Compound & Space group & Case & Theory & Remark & Net moment [μB per atom] \\
\hline
Sc2MnAgC & P4/mmm & - & BLYP & - & 0.00 \\
Pt2FeNi2Si2 & C2/m & spins up-up-down & HSE06 & doubtful: the cells may be in different spin or electronic states, so their differences needn't come from the stated change & 0.20 \\
MnRh2WO8 & Cmmm & -3.6% biaxial strain in the (100) plane & LDA & - & 0.20 \\
Ir2CoPdSi2 & P3m1 & -3% biaxial strain in the (0001) plane, other dimensions held & PBEsol & - & 0.10 \\